DFT results

Formula, Space group, System, Functional, Remark, Surface energy γ [J m⁻²], expt.
Th2S3-type Ti2O3, Pnma, "(001) surface, 8.2 Å film", PET-OMAD-S (machine-learned potential), -, 2.0, -
monoclinic MoGeSi (110) surface, #12, 9.0 Å film, DFT-PBEsol, -, 2.1, -
FeB-type TiSi, Pnma, "(001) surface, 7.5 Å film", PET-OMAD-S (machine-learned potential), -, 2.5, -
tetragonal intermetallic InGa4 (100) surface, #125, 11.4 Å film, DFT-PBE, doubtful: it includes the strain energy of another functional's geometry, 0.5, -
trigonal intermetallic PtCuSn2 (11-20) surface, #164, 4.1 Å film, DFT-PBEsol, -, 1.0, -
monoclinic intermetallic Fe4Co (100) surface, #12, 10.5 Å film, DFT-PBEsol, doubtful, 3.6, -
hexagonal niobium disilicide (0001) surface, -, 10.9 Å film, DFT (r2SCAN), doubtful: it includes the strain energy of another functional's geometry, 2.4, -
trigonal intermetallic PdAuSn2 (11-20) surface, #164, 6.4 Å film, PET-MAD-S 1.6 (machine-learned potential), -, 0.9, -
trigonal Al2InP2As (11-20) surface, #156, 8.0 Å film, MACE-MPA-0 (machine-learned potential), -, 0.6, -
rhombohedral PbSiGe2 (11-20) surface, #160, 6.3 Å film, DFT-PBE, -, 0.5, -
orthorhombic Al2GaPAs2 (010) surface, #44, 18.0 Å film, AM05, doubtful: it includes the strain energy of another functional's geometry, 0.8, -
tetragonal dizirconium silicide (101) surface, #140, 4.1 Å film, DFT-PBE, doubtful: it includes the strain energy of another functional's geometry, 1.9, -
rhombohedral AlGaO3 (aluminum gallium oxide), #161, "(11-20) surface plane, 9.7 Å film", DFT (LDA), -, 2.1, -
CuTlSe2, I-42d, "(110) surface, 8.3 Å film", PET-OMat-S (machine-learned potential), -, 0.3, -
trigonal GeMg2Se3 (11-20) surface, #164, 3.9 Å film, rev-vdW-DF2, doubtful: it includes the strain energy of another functional's geometry, 0.4, -
C54 TiSi2, Fddd, "(010) surface, 8.3 Å film", DFT (LDA), -, 2.3, -
baddeleyite-type hafnium oxide (010) surface, -, 5.2 Å film, DFT-PBEsol, -, 2.7, -
Mg2CdZnS4, P3m1, "(11-20) surface, 8.1 Å film", SevenNet-0+D3(BJ) (machine-learned potential), -, 0.7, -
monoclinic SnGeSb2Te5 (010) surface, #8, 6.2 Å film, DFT-PBEsol, doubtful: it includes the strain energy of another functional's geometry, 0.2, -
rutile germanium dioxide (100) surface, #136, 6.6 Å film, PBE+D3, doubtful: it includes the strain energy of another functional's geometry, 1.1, -
tetragonal CdHg4Te5 (cadmium mercury telluride), #119, "(100) surface plane, 9.4 Å film", PBEsol+D3, -, 0.4, -
ZrO2, P42/nmc, "(100) surface, 3.6 Å film", RPBE, doubtful: it includes the strain energy of another functional's geometry, 0.8, "ZrO2 (tetragonal, P42/nmc): mean surface energy 0.9 J/m² (nanostructure, surface enthalpy, nanocrystalline samples, area from XRD crystallite size, oxide melt solution calorimetry)"
rhombohedral Zn3Cd2S3Te2 (11-20) surface, #160, 8.4 Å film, PET-OMat-S (machine-learned potential), -, 0.1, -
monoclinic Mg2Zn3O5 (magnesium zinc oxide), #12, "(100) surface plane, 6.8 Å film", DFT-PBE, -, 0.8, -